DFT results

## zinc-blende GaP in F-43m, Fe on Ga's site
DD-RSH-CAM results
remark: this method missed its lab check on levels
zero phonon line (electron capture at charge 0): 1.45 eV
relaxation energy (electron capture at charge 0): 0.13 eV
mean phonon energy (electron capture at charge 0): 34 meV
lower bound on the Huang Rhys factor (electron capture at charge 0): 3.8
classical barrier to nonradiative capture (electron capture at charge 0): 3.29 eV
emission peak if radiative (electron capture at charge 0): 1.32 eV

## formation of a rearranged CF3CFCF2CF2CF2CF3⁺ ion via e⁻ + C6F14 → CF3CFCF2CF2CF2CF3⁺ + F + 2e⁻ in the gas phase, parent molecule: perfluorohexane
B2GP-PLYP-D3(BJ)//ωB97X-D3(BJ) results
remark: this method's mean absolute error is over its lab check's limit
thermochemical threshold energy at 0 K: 14.24 eV